DFT results

[PET-OMAD-S (machine-learned potential)] Ag2Cu3Al5 intermetallic (#8), biaxially strained by -2.4% in the (100) plane: ΔE vs. the undeformed cell = 9.666 meV per atom, half-trace of the in-plane stress tensor (compression negative) = -4.248 GPa
[HSE] Au2CsRbSSe (#38): ρ = 5.179 g/cm^3, average nearest-neighbor distance = 2.726 angstrom, lattice constant a = 5.809 angstrom, b-axis length = 5.300 angstrom, cell parameter along the c axis = 15.06 angstrom, average distance from the Au site to its 4 nearest neighbors = 2.646 angstrom